Simulation summary

Within r2SCAN, full-Heusler Ba2AuSb is found to have a volume of 35.3 Å³ per atom. Ge7C3 (Imm2, #44) was studied in PET-MAD-S 1.6 (machine-learned potential), where its volume equals 15.7 Å³ per atom. Within PET-MAD-S 1.6 (machine-learned potential), Ga2AlN2Sb (P3m1, #156) is found to have a volume of 16.2 Å³ per atom. Within AFQMC, MgTlF3 (Pm-3m, #221) (at 8 GPa) is found to have a volume of 12.6 Å³ per atom.